Computed values

| compound | symmetry | system | theory | remark | result |
|---|---|---|---|---|---|
| zirconium disilicide | Cmcm, #63 | C49 structure with c < a < b, shearing of (010) planes toward [001], other stresses fully relaxed | RPBE | - | true shear stress (at 1.4% shear strain) 1.41 GPa; true shear stress (at 3.5% shear strain) 3.53 GPa; true shear stress (at 7% shear strain) 6.97 GPa; true shear stress (at 10.5% shear strain) 10.1 GPa; true shear stress (at 14% shear strain) 12.6 GPa; true shear stress (at 17.5% shear strain) 13.6 GPa |
| θ-aluminum(III) oxide | - | nitrogen–silicon defect pair (N_O–Si_Al), charge +1, spin 1/2, on the Al site with 4 O at a mean 1.77 Å and the O site with 3 Al at a mean 1.79 Å, about C1 symmetry, nucleus: Si with 3 O at 1.64 to 1.67 Å and 1 N at 1.72 Å, part of the defect, 1.72 Å from the atom with the most spin | DD-PBE0 on HSE06 geometries | - | net spin on the atom (in its Voronoi cell) 0.006 electrons |
| SiBrI3* → SiI3* + Br* on the Si-terminated Mo5Si3(110) surface | - | - | harmonic transition-state theory on RPBE//rev-vdW-DF2 | - | log10 of the forward rate constant in s⁻¹ (200 °C) 7.6; log10 of the forward rate constant in s⁻¹ (300 °C) 8.5; log10 of the forward rate constant in s⁻¹ (400 °C) 9.1; log10 of the backward rate constant in s⁻¹ (300 °C, per site at unit coverages) 6.2; log10 of the reaction probability per collision from the gas (300 °C) -3.9 |
| an intermediate of the gas-phase protolysis WH2Cp2 + PH3 → WH(PH2)Cp2 + H2 | - | singlet, whose only reacting bonds are the old W-H and the new W-P | PBE0-D3(BJ)//ωB97X-D3(BJ) | not checked against measurements | enthalpy at 298 K relative to the separated reactants 158.6 kJ/mol |
| Si on Ga's site with added H near the interface of Si3N4 on the polar faces of GaN | - | 3.3 Å from the Si3N4/Ga-face GaN(0001) interface (interface 1), on the GaN side | r2SCAN meta-GGA | one site in one model; the passivant doesn't stay bonded at the defect; not checked against measurements | binding energy (positive if bound) relative to a free H atom (Fermi level at the VBM of GaN) 2.80 eV; binding energy (positive if bound) relative to a free H atom (Fermi level at mid-gap of GaN) 1.62 eV |
| Ia-3 phase of In2O3 with iodine incorporated at 1.04% of its oxygen sites (4.8×10²⁰ dopants per cm³) | - | neutral dopants on a regular lattice, r2SCAN cell of the dopant-free crystal, SOC off | r2SCAN meta-GGA | the same calculation in HSE06 missed its lab check | calculated change in the band gap on doping (between the host-like band edges) 0.026 eV |
| amorphous HfO2 on amorphous InGa3Zn2O8 | - | O atom (bonded to 2 Ga at 1.86 to 1.93 Å and 1 Hf at 2.09 Å; 2.9 Å from the defect's centre; 0.7 Å into the amorphous InGa3Zn2O8 from the interface) at a Ga vacancy with added 2 H (charge -1; 2.9 Å into the amorphous InGa3Zn2O8 from the interface) in a stack | r2SCAN ΔSCF on HSE06 geometries | atoms' shifts narrowly missed their lab check; one small model of the interface; includes a wider rearrangement of the stack | core-level O 1s binding-energy shift (relative to the same atom without the defect) 0.68 eV |
| gaseous CoCl2(py) | - | name: dichloro(pyridine)cobalt | binary-encounter-Bethe (BEB) theory on G0W0 levels//ωB97X-D3(BJ) | not checked against measurements | peak total electron-impact ionization cross section 22.3 Å²; electron energy at the peak of the ionization cross section 80 eV |
| vapor-phase ligand metathesis of NbH3Cl2 with SiH4 giving NbH4Cl and SiH3Cl | - | - | transition-state theory with Eckart tunneling on r2SCAN-D4//ωB97X-D3(BJ) | not checked against measurements | log10 of the rate constant in cm³ molecule⁻¹ s⁻¹ (100 °C, high-pressure limit) -26.6; log10 of the rate constant in cm³ molecule⁻¹ s⁻¹ (200 °C, high-pressure limit) -22.8; log10 of the rate constant in cm³ molecule⁻¹ s⁻¹ (300 °C, high-pressure limit) -20.7; log10 of the rate constant in cm³ molecule⁻¹ s⁻¹ (400 °C, high-pressure limit) -19.6 |
| beta-Ga2O3 | C2/m | Be on Ga's site next to a vacancy of O, charge 0, spin 1/2, on the Ga site with 4 O at a mean 1.84 Å and the O site with 3 Ga at a mean 1.91 Å, about Cs symmetry, nucleus: Ga with 6 O at 1.93 to 2.12 Å, 3.08 Å from the atom with the most spin, mean of 2 alike | PBEsol on HSE06 geometries | this charge is never the stable one | quadrupole coupling eQVzz/h of ⁶⁹Ga 11.4 MHz; net spin on the atom (in its Voronoi cell) 0.005 electrons |
| LiF(100) | - | ligand transfer F* + SiI4 → I* + SiFI3, which hands I to a top Li atom (originally bonded to 5 F), 1.18 nm² cell | ωB97M-V//r2SCAN+rVV10 | not checked against measurements; the product has a lower form | reaction energy (from the separated reactants to the separated products) 1.11 eV; desorption energy of the gaseous product 0.88 eV |
| clean InP(110) | - | band of the rock of CH3 bonded to N (the higher in wavenumber of 2 such; one mode per cell) at the reacting site after the step SiMe3(NMe2) → SiMe3* + NMe2*, computational cell 1.5 nm² in area | rev-vdW-DF2 | not checked against measurements; the product may have lower forms | infrared intensity (per cell, field normal to the surface) 0.2 km/mol |